DFT results

Within r2SCAN+rVV10, Ca2MgZnBi4 in I-4m2 is found to have a Re εr at 633 nm wavelength of 13 and an optical dielectric constant (imaginary part, 633 nm) of 8.9.
Within r2SCAN+U+rVV10, Rb2MoBr5Cl in Fmm2 is found to have a CBM effective mass of 1.40 m0.